Q: What does ωB97M-V//ωB97X-D3(BJ) give for gaseous SeCl(NiPr2) (name: chloro(diisopropylamido)selenium)?
A: The Cl 3p share of the extra electron's orbital in the fragmented anion is 93 % and the root-mean-square radius of the extra electron's orbital in the fragmented anion is 1.5 Å.